amorphous SiO2 with 4.1 OH per nm², reaction Ru(C6H6)(chd) → Ru(C6H6)* + chd (Ru(C6H6)(chd) = (benzene)(1,3-cyclohexadiene)ruthenium) at a full inhibitor layer of (dimethylamino)trimethylsilane (bound by SiMe3(NMe2) + H* → SiC3H9* + C2H7N; 2.8 per nm²), 1.45 nm² cell, gas at 10 Pa by transition-state theory on r²SCAN+rVV10 (remark: not checked against measurements; a higher saddle may lie on the way; from a constrained structure, not a true saddle; one patch of a glass that a learned potential made; the constraint may raise the top; the slab has a lower form; the true top may be higher; with estimated vibrations) → Arrhenius activation energy for reaction from the adsorbed state (250 °C) 4.49 eV, lg(A/s⁻¹) for the forward reaction of the adsorbed reactant, T = 250 °C 12.8, log10[k(250 °C)/s⁻¹] for the adsorbed precursor state reacting -30.4, log10 of the reaction probability per surface collision at 250 °C -43.3